Calculated properties

CuIn2LiTe4 in No. 82 / r²SCAN / formation enthalpy -0.57 eV atom⁻¹
Ho2Pd2In in P4/mbm / r²SCAN / formation enthalpy -0.96 eV atom⁻¹
AlCHf2 MAX phase in No. 194 / GGA-PBEsol / formation enthalpy -0.73 eV atom⁻¹
GeSe36W17 in No. 187 / r2SCAN+rVV10 / formation enthalpy -0.54 eV atom⁻¹
orthorhombic BaCl2 in Pnma / r²SCAN / formation enthalpy -2.95 eV atom⁻¹; vs observed: formation enthalpy = -205.6 kcal/mol, or -2.972 eV/atom (298 K)
Ca2N3P in No. 64 / r²SCAN / formation enthalpy -1.33 eV atom⁻¹
Cu2ZnSiSeS3 in Cm / r²SCAN / formation enthalpy -0.62 eV atom⁻¹
chalcopyrite magnesium silicon arsenide in No. 122 / r²SCAN / formation enthalpy -0.42 eV atom⁻¹
Al4MnPt2 in No. 123 / r²SCAN / formation enthalpy -0.88 eV atom⁻¹
Co2Y13 in No. 2 / r²SCAN / formation enthalpy 0.03 eV atom⁻¹
CNb24Si48 in No. 21, no spin / r²SCAN / formation enthalpy -0.49 eV atom⁻¹
O16RuZn15 in No. 1 / r²SCAN / formation enthalpy -1.50 eV atom⁻¹
Cr2Se4Ti in No. 12 / r²SCAN / formation enthalpy -1.01 eV atom⁻¹
FeHf15N8 in No. 44 / r²SCAN / formation enthalpy -1.24 eV atom⁻¹
Mo2NbTi2 in No. 166 / r²SCAN / formation enthalpy -0.11 eV atom⁻¹
Ge4La5 in No. 62 / r²SCAN / formation enthalpy -0.95 eV atom⁻¹
AlV3O9 in C2/c / r2SCAN+rVV10 / formation enthalpy -2.66 eV atom⁻¹
BGdNi3Zn in No. 191 / r²SCAN / formation enthalpy -0.50 eV atom⁻¹
Ge3La in No. 166 / r2SCAN+rVV10 / formation enthalpy -0.51 eV atom⁻¹
CsCu2Ti2Te8 in Cm / r2SCAN+rVV10 / formation enthalpy -0.60 eV atom⁻¹
Cu2MgSnTe4 in No. 121 / r2SCAN+rVV10 / formation enthalpy -0.36 eV atom⁻¹
GaGeV6 in No. 200 / r²SCAN / formation enthalpy -0.31 eV atom⁻¹
Ga9La2Ru3 in No. 63 / r²SCAN / formation enthalpy -0.56 eV atom⁻¹
Ruddlesden-Popper HfO4Sr2 / r2SCAN+rVV10 / formation enthalpy -3.49 eV atom⁻¹